- Mn2LiAsS [P4mm, No. 99]: HSE06 computed Eg^dir 2.25 eV